C5FeO5 [C2/c], at 2 GPa
functional: rVV10
remark: doubtful: two programs disagree under rVV10
mean electron mass: 4.39 m_e

cubic MnSTe [No. 216]
functional: r2SCAN
volume: 19.3 Å³/atom

Sc3Mn2Ag [P4/mmm]
functional: r2SCAN
remark: doubtful: it relaxed to a cell whose proportions differ from the given one's by over 8%
net moment: 1.08 μB/atom

hexagonal ordered Si0.5Ge0.5 [No. 187], -0.75% biaxial strain in the (10-10) plane
functional: GFN1-xTB (tight binding)
volume: 22.9 Å³/atom

trigonal ScAlSi2 [No. 164]
functional: r2SCAN
remark: without LO-TO splitting
top optical phonon: 431 cm-1

CuC2N3 [Pnma]
functional: PET-OMat-S (machine-learned potential)
remark: doubtful: it relaxed to a cell whose proportions differ from the given one's by over 8%
highest zone-centre vibration of the computed cell: 2319 cm⁻¹

tetragonal La2Rh4FeBi3 [No. 115]
functional: PBEsol
remark: not the ground state
net moment: 0.30 μB/atom

orthorhombic KTl3I4 [No. 65]
functional: r2SCAN
lowest optical phonon at the zone centre (negative if imaginary): 17.94 cm⁻¹

monoclinic MnPdPt2Ni2 [No. 10]
functional: PET-OMat-S (machine-learned potential)
elastic Debye temperature: 298.8 K

monoclinic Rb2TeBr2Cl2I2 [No. 12], -3% uniaxial strain along [010]
functional: HSE06
lattice constant a: 11.06 Å
lattice constant b: 10.98 Å
lattice constant c: 7.880 Å
density: 3.695 g/cm³
mean distance to the nearest neighbour: 2.858 Å
shortest distance from I to its first shell of neighbours: 2.924 Å

rhombohedral Fe2Sb3 [No. 167], -0.75% biaxial strain in the (0001) plane
functional: SevenNet-0 (machine-learned potential)
remark: doubtful: it relaxed to a cell whose proportions differ from the given one's by over 8%
energy relative to the unstrained cell: 0.439 meV/atom
mean in-plane stress, positive in tension: -0.441 GPa

2H-niobium(IV) sulfide [No. 194], +2.25% biaxial strain in the (0001) plane
functional: r2SCAN+D3(BJ)
theoretical band gap: 0.00 eV
measured: unstrained NbS2 (2H, P63/mmc): band gap 0 eV (a metal, no gap)

HfZr2S6 [C2/m]
functional: r2SCAN+D3(BJ)
theoretical band gap: 1.20 eV

orthorhombic YCu2BiO2Se2 [No. 35], Cmm2 order
functional: SevenNet-0 (machine-learned potential)
bulk modulus: 75 GPa

rhombohedral Mg3ZnSe2Te2 [No. 160]
functional: PBEsol
density: 4.041 g/cm³
mean distance to the nearest neighbour: 2.599 Å
lattice constant a: 4.309 Å
lattice constant c: 42.28 Å
mean distance from the Mg site to its 4 nearest neighbours: 2.645 Å

triclinic Hf4NbVSe6Te6 [No. 1]
functional: HSE06
theoretical band gap: 0.00 eV

rhombohedral Pb2Se3 [No. 166]
functional: r2SCAN+rVV10
density: 7.897 g/cm³
mean distance to the nearest neighbour: 2.896 Å
lattice constant a: 4.165 Å
lattice constant c: 27.35 Å
mean distance from the Pb site to its 6 nearest neighbours: 2.956 Å

tetragonal ordered Zr0.5Ti0.5Co [No. 123], P4/mmm order with 67% unlike pairs
functional: PBEsol
net moment: 0.29 μB/atom

monoclinic Cs2Rb2TeSe [No. 11]
functional: r2SCAN
hole mass (harmonic mean over directions): 3.190 m_e
energy relative to the Imma order: -0.377 meV/atom

orthorhombic ordered Ta0.5Nb0.5As [No. 44], -2.4% biaxial strain in the (001) plane
functional: HSE06
volume: 16.8 Å³/atom

cubic CaSiSe3 [No. 221]
functional: r2SCAN+D3(BJ)-ATM
energy of formation: -0.69 eV/atom

tetragonal TaAg8 [No. 139], +1.6% biaxial strain in the (001) plane
functional: AM05
theoretical band gap: 0.00 eV

Ga2CS [I-42d], on the lattice of Al2CS
functional: LDA
hole mass (harmonic mean over directions): 0.337 m_e

monoclinic Sc3MoN4 [No. 13]
functional: LDA
remark: doubtful: it includes the strain energy of another functional's geometry
energy of formation: -2.22 eV/atom